First-principles data

rhombohedral Ca3LaAs3 (space group R3c)
functional: DFT (r2SCAN)
net moment: 0.0 μB/atom

monoclinic SrCaCu4S4 (space group P21/m)
functional: r2SCAN+rVV10
calculated band gap: 1.2 eV

Rb2AuAs (space group P3121)
functional: hybrid DFT (HSE06)
calculated band gap: 1.4 eV

tetragonal Tl2Cd3Te4 (space group P-4m2)
functional: r2SCAN+rVV10
volume: 34 Å³/atom

monoclinic VP2 (space group C2/m)
functional: DFT (r2SCAN)
energy of formation: -0.7 eV/atom

monoclinic Ca2MnCrO6 (space group P21/c)
functional: r2SCAN+U
energy of formation: -2.6 eV/atom

monoclinic BaSi3P2Se4 (space group C2/c)
functional: r2SCAN+rVV10
density: 4.04 g/cm³
energy above competing phases: 28 meV/atom
cohesive energy: 4.24 eV/atom

tetragonal NaCl (space group I4/mmm)
functional: DFT (r2SCAN)
energy of formation: -2.0 eV/atom
measured: NaCl (phase not stated): formation enthalpy = -411.2 kJ/mol (standard enthalpy)